We ran r2SCAN meta-GGA on tetragonal Sr<sub>2</sub>MgIn<sub>2</sub>N<sub>4</sub> (P4/mmm) and found that its formation enthalpy is -0.30 eV/atom. We ran r2SCAN+rVV10 on triclinic Mo<sub>3</sub>Te<sub>5</sub> (P-1) and found that its mean atomic volume is 25.6 Å^3/atom. We ran r2SCAN+U on CuCoF3 (P21/m) and found that its theoretical density is 4.84 g/cm³ and its decomposition energy (negative if stable) is 111 meV atom⁻¹. When trigonal Rh<sub>2</sub>Al<sub>2</sub>Bi (P-3m1) is calculated with r2SCAN+rVV10, the mean atomic volume is 17.6 Å^3/atom. We ran r2SCAN+D4 on the (11-20) face of trigonal S (P3<sub>2</sub>21) and found that its specific surface energy is 0.12 J/m^2. When monoclinic CuPtSe<sub>2</sub> (C2/m) is calculated with r2SCAN+rVV10, the mean atomic volume is 19.9 Å^3/atom. When orthorhombic ZrCo<sub>3</sub>Ge<sub>3</sub> (Pnma) is calculated with r2SCAN meta-GGA, the computed bandgap is 0.00 eV. When rhombohedral AgSbSe<sub>2</sub> (R-3m) is calculated with HSE06 hybrid DFT, the computed minimum direct band gap is 0.93 eV. We ran r2SCAN meta-GGA on tetragonal Ta<sub>4</sub>MnFe (P4/nmm) and found that its μ_0M (r2SCAN) is 0.00 T. When the (101) face of tetragonal Li<sub>8</sub>Au (I4/mmm) is calculated with r2SCAN meta-GGA, the specific surface energy is 0.52 J/m^2. When triclinic NiSi<sub>2</sub>O<sub>5</sub> (P-1) is calculated with r2SCAN+U, the theoretical density is 3.93 g/cm³ and the decomposition energy (negative if stable) is 152 meV atom⁻¹. We ran r2SCAN meta-GGA on hexagonal Co<sub>2</sub>Rh (P6<sub>3</sub>/mmc) and found that its largest atom-resolved magnetic moment is 2.11 μ_B, its saturation magnetisation μ_0M_s is 1.58 T, its modulus of the electron spin polarization P(E<sub>F</sub>) is 72 % and its energetic preference for ferromagnetism over the lowest-lying alternative ordering is 226 meV per magnetic atom.